rVV10 run on ordered AlAs0.5Sb0.5 [R3m, #160], biaxially strained by +2% in the (11-20) plane finished: min. optical phonon freq. at Γ (imag. as negative) = 60.54 cm⁻¹
DFT (r2SCAN) run on delafossite CuScO2 [R-3m] finished: min. optical phonon freq. at Γ (imag. as negative) = 139.7 cm⁻¹
DFT-PBE run on SnHgMn2 [Pmmm, #47] (remark: not the ground state) finished: min. optical phonon freq. at Γ (imag. as negative) = 53.42 cm⁻¹
DFT-PBE run on NaCl-type SrTe, +2.4% uniaxial deformation along [001], cell otherwise fixed finished: min. optical phonon freq. at Γ (imag. as negative) = 90.59 cm⁻¹, ε_∞ (isotropic average) = 5.873, isotropically averaged refractive index n(λ → ∞) = 2.424, birefringence (n_e − n_o) = -0.013 [expt.: unstrained SrTe (Fm-3m): refractive index 2.408 (at 589 nm)]
MACE-MPA-0 (machine-learned potential) run on ordered Al0.5Ga0.5 [P4/mmm, #123], under 2 GPa finished: min. optical phonon freq. at Γ (imag. as negative) = 138.9 cm⁻¹
DFT-PBEsol run on CuIn2 [Fm-3m, #225] finished: min. optical phonon freq. at Γ (imag. as negative) = 124.8 cm⁻¹
PET-OMAD-S+D3(BJ) (machine-learned potential) run on ZrSSe [P3m1], +2.4% uniaxial strain along [11-20], other dimensions held finished: min. optical phonon freq. at Γ (imag. as negative) = 124.3 cm⁻¹
MACE-MPA-0 (machine-learned potential) run on YSi2 [P6/mmm] finished: min. optical phonon freq. at Γ (imag. as negative) = 111.1 cm⁻¹
PBE+D3(BJ) run on ordered MoSe1.5Te0.5 [P3m1, #156], biaxially strained by -0.8% in the (0001) plane finished: min. optical phonon freq. at Γ (imag. as negative) = 31.19 cm⁻¹
MACE-MPA-0 (machine-learned potential) run on ordered RuNiGe0.75Si1.25 [Pm, #6] finished: min. optical phonon freq. at Γ (imag. as negative) = 84.95 cm⁻¹
PET-OMAD-S (machine-learned potential) run on InI3, two-dimensional crystal finished: min. optical phonon freq. at Γ (imag. as negative) = 35.16 cm⁻¹
PBE+D3(BJ) run on ordered InTe0.5Se0.5 [R3m, #160] finished: min. optical phonon freq. at Γ (imag. as negative) = 19.42 cm⁻¹
PET-OMAD-S+D3(BJ) (machine-learned potential) run on AsPSeTe2 [R3m, #160] finished: min. optical phonon freq. at Γ (imag. as negative) = 65.11 cm⁻¹
PET-OMAD-S+D3(BJ) (machine-learned potential) run on PdK2Cl4 [P4/mmm, #123], biaxially strained by +1.5% in the (001) plane finished: min. optical phonon freq. at Γ (imag. as negative) = 89.94 cm⁻¹
PBE+D3(BJ) run on GaBP2 [P3m1, #156], (0001) plane strained biaxially by +1.6%, remaining dimensions unchanged finished: min. optical phonon freq. at Γ (imag. as negative) = 114.2 cm⁻¹
rev-vdW-DF2 run on ordered Sn0.5Ge0.5O [P4/nmm, #129] finished: min. optical phonon freq. at Γ (imag. as negative) = 31.50 cm⁻¹